Simulation summary

[transition-state theory on r2SCAN+rVV10] Cu2O(100) model of the Cu native oxide, with 5.6 bridging OH sites per nm², bis(ethylcyclopentadienyl)ruthenium adsorbed on a full inhibitor layer of bis(dimethylamino)dimethylsilane (bound by SiMe2(NMe2)2 + H* → SiC4H12N* + C2H7N; 1.4 per nm²), 1.43 nm² supercell (remark: not checked against measurements; with estimated vibrations): Arrhenius activation energy of molecular desorption (250 °C) = 0.75 eV, log10 of the prefactor of molecular desorption in s⁻¹ (250 °C) = 18.2, log10 of the rate constant of molecular desorption in s⁻¹ (150 °C) = 9.3, log10 of the rate constant of molecular desorption in s⁻¹ (250 °C) = 11.0, log10 of the rate constant of molecular desorption in s⁻¹ (350 °C) = 12.2
[harmonic transition-state theory on r2SCAN+rVV10//rev-vdW-DF2] reaction SiCH2CHCH2* → CH2CHCH2* + Si* on Si-terminated PtSi(011) (axes b < a < c) (remark: the same calculation in rev-vdW-DF2 missed its lab check on barriers): log10 of the forward rate constant in s⁻¹ (200 °C) = 6.6, log10 of the forward rate constant in s⁻¹ (300 °C) = 7.9, log10 of the forward rate constant in s⁻¹ (400 °C) = 8.8, log10 of the backward rate constant in s⁻¹ (300 °C, per site at unit coverages) = 7.9
[RPBE ΔSCF on r2SCAN+rVV10 geometries] Ru(0001), with a quarter layer of O in hcp hollows (2×2), O atom (bonded to H and C; donating an H bond to O) of intact adsorbed CF3COOH, coverage 0.99 per nm² (remark: its lab check passed, but had no case like this): core-level O 1s binding energy (from the Fermi level, calibrated to one measured line) = 533.17 eV
[LDA on r2SCAN+rVV10 geometries] a shorted capacitor of polar (Pca21) HfO2 (001) between Ti-ended TiN(111) electrodes, 8 cation planes thick, rock-salt TiN strained to fit the film, abrupt single-domain model, polarization counted from cubic fluorite (remark: the same calculation in HSE06 missed its lab check): electron barrier (interface that the polarization points away from) = 0.95 eV, electron barrier (interface that the polarization points toward) = 0.96 eV, hole barrier (interface that the polarization points away from) = 3.36 eV, hole barrier (interface that the polarization points toward) = 3.35 eV
[LC-ωPBE-D3(BJ)/SMD//B3LYP-D4] Si–O bond cleavage in Si(OH)F2-OSi(OH)3 (a cluster model of SiO2) by HF in aqueous solution, extra explicit waters: 3, etchant: 1 M, mechanism: associative (remark: this method missed its lab check): Gibbs energy barrier at 25 °C (largest rise from the reactants or any minimum reached first) = 35.3 kJ/mol, log10 of the Eyring rate per bond in s⁻¹ (25 °C, 1 mol/L of etchant) = 6.6
[B2GP-PLYP-D3(BJ)//ωB97X-D3(BJ)] gaseous GeH2(C2H4), name: (ethylene)dihydridogermanium (remark: not checked against measurements): vertical ionization energy = 8.33 eV, adiabatic ionization energy = 7.78 eV, adiabatic electron affinity (the anion is rearranged) = 0.39 eV, anion vertical detachment energy (the anion is rearranged) = 1.14 eV
[optB88-vdW//r2SCAN+rVV10] a-SiO2 (4.1 OH/nm²), inhibitor layer of (diethylamino)trimethylsilane (bound by SiMe3(NEt2) + H* → SiC3H9* + C4H11N), 1.45 nm² supercell (remark: r2SCAN+rVV10 missed its lab check on layers' densities and losses; one patch of a glass that a learned potential made; the slab has a lower form): saturation coverage (until sites run out or further molecules gain over 0.5 eV less than the first) = 2.8 molecules per nm²
[HSE] bixbyite indium(III) oxide (Ia-3, No. 206), defect pair of a substitutional Ti impurity at the In site and the O self-interstitial, charge 0, spin 1/2, on the In site with 6 O at a mean 2.19 Å, about C1 symmetry, nucleus: In with 6 O at 2.12 to 2.27 Å, 2.64 Å from the atom with the most spin (remark: this charge is never the stable one; the isotropic part lacks core polarization): isotropic ¹¹⁵In hyperfine coupling a = -65.3 MHz, axial ¹¹⁵In hyperfine coupling b (A∥ = a + 2b) = 1.73 MHz